{"compound": "Sr2YRh4Sn3", "space_group": "No. 115", "method": "r2SCAN", "strontium 4d density of states at the Fermi energy per eV per strontium atom": 0.43, "yttrium 4d density of states at the Fermi energy per eV per yttrium atom": 0.46, "rhodium 4d density of states at the Fermi energy per eV per rhodium atom": 0.39, "tin 5s density of states at the Fermi energy per eV per tin atom": 0.029, "tin 5p density of states at the Fermi energy per eV per tin atom": 0.40}
{"compound": "CaAg4In2", "space_group": "No. 166", "method": "r2SCAN", "4d orbital population per Ag atom (occupied states)": 9.8, "barycentre of the filled part of the Ag 4d band referenced to the Fermi energy [eV]": -4.98, "5s orbital population per In atom (occupied states)": 1.5, "barycentre of the filled part of the In 5s band referenced to the Fermi energy [eV]": -5.59, "5p orbital population per In atom (occupied states)": 2.7, "barycentre of the filled part of the In 5p band referenced to the Fermi energy [eV]": -2.31}